Computed values

Formula; System; Method; Remark; Lower limit of log10 of the uptake rate on W(110) over that on Si3N4 (550 °C); Upper limit of log10 of the uptake rate on W(110) over that on Si3N4 (550 °C)
pristine W(110) compared with an amorphous Si3N4 surface carrying 4.3 NH2 and 4.3 NH groups per nm²; "initial uptake of MoCl5 after the inhibitor isopropanol (100 Pa; a layer with a one-molecule gap in each cell wherever it stays), precursor at 10 Pa"; transition-state theory on rev-vdW-DF2//r2SCAN+rVV10 (no better than guessing on published processes); "this method missed its lab check on sticking probabilities; first steps on ideal surfaces, not a film's selectivity; one patch of a glass that a learned potential made; the limits are for a further step that takes 1 s or no time; the slab has a lower form; this approach missed its lab check on selectivity; uptake on Si3N4 is rough; uptake on W(110) is rough"; 0.4; 1.4